First-principles data

PBEsol gives neutral V<sub>In</sub> in Au<sub>3</sub>In<sub>4</sub> [#220] (28-atom cell) (remark: doubtful) a density of states N(E) averaged over approximately E<sub>F</sub> ± 0.4 eV of 0.317 states/eV per atom.
HSEsol gives Au<sub>Ag</sub> in Mg<sub>2</sub>La<sub>3</sub>Ag [#123] (1 in 4) a density of states N(E) averaged over approximately E<sub>F</sub> ± 0.4 eV of 0.801 states/eV per atom.
vdW-DF-cx gives La<sub>Sr</sub> in Sr<sub>2</sub>N<sub>2</sub>I [#2] (1 in 12) a density of states N(E) averaged over approximately E<sub>F</sub> ± 0.4 eV of 0.387 states/eV per atom.
OFR2 predicts that As-site Br (6-fold site) in tungsten diarsenide (WAs2) [C2/m] (4.17% Br substitution) has a density of states N(E) averaged over approximately E<sub>F</sub> ± 0.4 eV of 0.461 states/eV per atom.
PBEsol predicts that neutral V<sub>Ag</sub> (site 1 of 2) in Ag<sub>3</sub>SiTe<sub>4</sub> [#31] (32-atom cell) has a density of states N(E) averaged over approximately E<sub>F</sub> ± 0.4 eV of 0.570 states/eV per atom.
WC gives inverse perovskite Sc<sub>3</sub>InN a density of states N(E) averaged over approximately E<sub>F</sub> ± 0.4 eV of 0.476 states/eV per atom.
HSEsol gives LaNi4Si2 [I4/mcm] a density of states N(E) averaged over approximately E<sub>F</sub> ± 0.4 eV of 0.417 states/eV per atom.
r²SCAN gives neutral Ru<sub>Si</sub> (next to 6 Ru and 3 Zr) in ZrRuSi [#9] (36-atom cell) (remark: doubtful: the average over energy may be far from the value at the Fermi level itself, and can even change the other way) a density of states N(E) averaged over approximately E<sub>F</sub> ± 0.4 eV of 0.402 states/eV per atom.
HSE06 predicts that Cd<sub>Zn</sub> (site 2 of 3) in BaZn<sub>5</sub> [#63] (1 in 20) has a density of states N(E) averaged over approximately E<sub>F</sub> ± 0.4 eV of 0.346 states/eV per atom.
r²SCAN predicts that neutral Ta<sub>i</sub> in Ta<sub>4</sub>Nb<sub>2</sub>C<sub>3</sub> [#157] (27-atom cell) has a density of states N(E) averaged over approximately E<sub>F</sub> ± 0.4 eV of 0.333 states/eV per atom.
HSEsol predicts that Zn<sub>Sn</sub> in Ba<sub>2</sub>Ga<sub>3</sub>Sn [#25] (1 in 4) has a density of states N(E) averaged over approximately E<sub>F</sub> ± 0.4 eV of 0.421 states/eV per atom.
HSE06 predicts that a neutral Ag-on-Sn antisite (site 1 of 2) in RuAgSn4 [Fmmm] (24-atom cell) has a density of states N(E) averaged over approximately E<sub>F</sub> ± 0.4 eV of 0.358 states/eV per atom.